Simulation summary

r²SCAN gives LiV2Os (space group Fm-3m) a density of 9.16 g/cm³, a cohesive energy of 4.78 eV/atom and a states at Fermi level of 0.722 per eV per atom.